Compound	Space group	Case	Theory	Remark	Result
triclinic CMoSi2TiY2	P1	-	PBEsol+DMFT	-	largest screened d-shell local moment in the paramagnetic phase 0.317 μB; largest instantaneous d-electron local moment 1.736 μB; mass enhancement m*/m 1.159
AgBiSiSe4	C2	I-4 order	DFT (r2SCAN)	-	average volume per atom 28 Å³/atom
tetragonal Hg4MgSTe4	I-4m2	-	vdW-DF3-opt1	-	average volume per atom 33 Å³/atom
bcc Ar	-	-	rVV10	doubtful	m_h* (harmonic average over directions) 2.258 m_0